Simulation summary

Calculations on OsAl [Pm-3m] with TASK (remark: not checked against measurements) yield a ballistic conductance per unit area across the (001) plane of 1.26 ×10¹⁵ S/m², a ballistic conductance per unit area across the (110) plane of 1.36 ×10¹⁵ S/m², a ballistic conductance per unit area across the (111) plane of 1.38 ×10¹⁵ S/m² and an average Sharvin conductance per unit area over all plane orientations of 1.34 ×10¹⁵ S/m². Calculations on IrPdB [Fdd2, no. 43] (r2SCAN-optimized geometry with lattice parameters c < a < b) with DFT (PBEsol) yield a ballistic conductance per unit area across the (001) plane of 0.505 ×10¹⁵ S/m², a ballistic conductance per unit area across the (100) plane of 0.493 ×10¹⁵ S/m², a ballistic conductance per unit area across the (010) plane of 0.337 ×10¹⁵ S/m², a ballistic conductance per unit area across the (110) plane of 0.450 ×10¹⁵ S/m², a ballistic conductance per unit area across the (101) plane of 0.490 ×10¹⁵ S/m² and a ballistic conductance per unit area across the (011) plane of 0.470 ×10¹⁵ S/m². Calculations on Ca<sub>2</sub>Hg [Pnma, no. 62] (DFT-r2SCAN optimised structure, b<sub>0</sub> < a<sub>0</sub> < c<sub>0</sub>) with DFT (r2SCAN) yield a ballistic conductance per unit area across the (001) plane of 0.249 ×10¹⁵ S/m², a ballistic conductance per unit area across the (100) plane of 0.263 ×10¹⁵ S/m², a ballistic conductance per unit area across the (010) plane of 0.437 ×10¹⁵ S/m², a ballistic conductance per unit area across the (110) plane of 0.402 ×10¹⁵ S/m², a ballistic conductance per unit area across the (101) plane of 0.262 ×10¹⁵ S/m² and a ballistic conductance per unit area across the (011) plane of 0.412 ×10¹⁵ S/m². Calculations on Zr<sub>2</sub>TlC MAX phase (r2SCAN-relaxed structure) with r2SCAN+SOC yield a ballistic conductance per unit area across the (0001) plane of 0.137 ×10¹⁵ S/m², a ballistic conductance per unit area across the (10-10) plane of 0.420 ×10¹⁵ S/m², a ballistic conductance per unit area across the (11-20) plane of 0.403 ×10¹⁵ S/m² and a ballistic conductance per unit area across the (10-11) plane of 0.414 ×10¹⁵ S/m². With r2SCAN+SOC, we obtain for γ-ZrH [P42/mmc] (r2SCAN structure) a ballistic conductance per unit area across the (001) plane of 0.716 ×10¹⁵ S/m², a ballistic conductance per unit area across the (100) plane of 0.400 ×10¹⁵ S/m², a ballistic conductance per unit area across the (110) plane of 0.402 ×10¹⁵ S/m², a ballistic conductance per unit area across the (101) plane of 0.541 ×10¹⁵ S/m² and a ballistic conductance per unit area across the (111) plane of 0.497 ×10¹⁵ S/m². Calculations on NaPd<sub>3</sub>Si<sub>2</sub> [Imm2, no. 44] (r2SCAN-optimized geometry with lattice parameters c < a < b) with DFT (r2SCAN) yield a ballistic conductance per unit area across the (111) plane of 0.264 ×10¹⁵ S/m². Calculations on D8m W<sub>5</sub>Si<sub>3</sub> with r2SCAN+SOC (remark: not checked against measurements) yield a ballistic conductance per unit area across the (001) plane of 0.398 ×10¹⁵ S/m², a ballistic conductance per unit area across the (100) plane of 0.465 ×10¹⁵ S/m², a ballistic conductance per unit area across the (110) plane of 0.446 ×10¹⁵ S/m², a ballistic conductance per unit area across the (101) plane of 0.419 ×10¹⁵ S/m², a ballistic conductance per unit area across the (111) plane of 0.429 ×10¹⁵ S/m² and an average Sharvin conductance per unit area over all plane orientations of 0.444 ×10¹⁵ S/m². With DFT (r2SCAN), we obtain for ZrAu<sub>4</sub> [Pnma, no. 62] (DFT-r2SCAN optimised structure, b<sub>0</sub> < a<sub>0</sub> < c<sub>0</sub>) a ballistic conductance per unit area across the (001) plane of 0.328 ×10¹⁵ S/m², a ballistic conductance per unit area across the (100) plane of 0.323 ×10¹⁵ S/m², a ballistic conductance per unit area across the (010) plane of 0.418 ×10¹⁵ S/m², a ballistic conductance per unit area across the (110) plane of 0.384 ×10¹⁵ S/m², a ballistic conductance per unit area across the (101) plane of 0.321 ×10¹⁵ S/m² and a ballistic conductance per unit area across the (011) plane of 0.406 ×10¹⁵ S/m². Calculations on β-IrSn<sub>4</sub> (r2SCAN-relaxed structure) with r2SCAN+SOC yield a ballistic conductance per unit area across the (001) plane of 0.242 ×10¹⁵ S/m², a ballistic conductance per unit area across the (100) plane of 0.310 ×10¹⁵ S/m², a ballistic conductance per unit area across the (110) plane of 0.313 ×10¹⁵ S/m², a ballistic conductance per unit area across the (101) plane of 0.312 ×10¹⁵ S/m² and a ballistic conductance per unit area across the (111) plane of 0.314 ×10¹⁵ S/m². With hybrid DFT (HSE06), we obtain for RuSb [Pnma, no. 62] (DFT-r2SCAN optimised structure, b<sub>0</sub> < a<sub>0</sub> < c<sub>0</sub>) a ballistic conductance per unit area across the (111) plane of 0.617 ×10¹⁵ S/m². Calculations on L12 MgAg<sub>3</sub> [Pm-3m, no. 221] (r2SCAN-relaxed structure) with r2SCAN+SOC yield a ballistic conductance per unit area across the (001) plane of 0.830 ×10¹⁵ S/m², a ballistic conductance per unit area across the (110) plane of 0.896 ×10¹⁵ S/m² and a ballistic conductance per unit area across the (111) plane of 0.878 ×10¹⁵ S/m². With hybrid DFT (HSE06), we obtain for NiBi<sub>3</sub> [Pnma, no. 62] (DFT-r2SCAN optimised structure, b<sub>0</sub> < a<sub>0</sub> < c<sub>0</sub>) (remark: without dispersion, so weakly bound layers or chains may lie too far apart) a ballistic conductance per unit area across the (001) plane of 0.263 ×10¹⁵ S/m², a ballistic conductance per unit area across the (100) plane of 0.230 ×10¹⁵ S/m², a ballistic conductance per unit area across the (010) plane of 0.456 ×10¹⁵ S/m², a ballistic conductance per unit area across the (110) plane of 0.430 ×10¹⁵ S/m², a ballistic conductance per unit area across the (101) plane of 0.245 ×10¹⁵ S/m² and a ballistic conductance per unit area across the (011) plane of 0.438 ×10¹⁵ S/m². Calculations on LaIrAs [I41md] (r2SCAN structure) with DFT (r2SCAN) yield a ballistic conductance per unit area across the (001) plane of 0.272 ×10¹⁵ S/m², a ballistic conductance per unit area across the (100) plane of 0.328 ×10¹⁵ S/m², a ballistic conductance per unit area across the (110) plane of 0.387 ×10¹⁵ S/m², a ballistic conductance per unit area across the (101) plane of 0.339 ×10¹⁵ S/m² and a ballistic conductance per unit area across the (111) plane of 0.388 ×10¹⁵ S/m². Calculations on HfBe5 [P6/mmm] (r2SCAN structure) with DFT (PBEsol) yield a ballistic conductance per unit area across the (0001) plane of 0.361 ×10¹⁵ S/m², a ballistic conductance per unit area across the (10-10) plane of 0.418 ×10¹⁵ S/m², a ballistic conductance per unit area across the (11-20) plane of 0.415 ×10¹⁵ S/m² and a ballistic conductance per unit area across the (10-11) plane of 0.399 ×10¹⁵ S/m². Calculations on CaPd<sub>2</sub>Ge<sub>2</sub> [I4/mmm, no. 139] (r2SCAN-relaxed structure) with hybrid DFT (HSE06) yield a ballistic conductance per unit area across the (001) plane of 0.649 ×10¹⁵ S/m², a ballistic conductance per unit area across the (100) plane of 0.669 ×10¹⁵ S/m², a ballistic conductance per unit area across the (110) plane of 0.652 ×10¹⁵ S/m², a ballistic conductance per unit area across the (101) plane of 0.677 ×10¹⁵ S/m² and a ballistic conductance per unit area across the (111) plane of 0.667 ×10¹⁵ S/m². Calculations on fluorite-type LuH2 [Fm-3m] (r2SCAN structure) with DFT (r2SCAN) yield a ballistic conductance per unit area across the (001) plane of 0.495 ×10¹⁵ S/m², a ballistic conductance per unit area across the (110) plane of 0.534 ×10¹⁵ S/m² and a ballistic conductance per unit area across the (111) plane of 0.567 ×10¹⁵ S/m².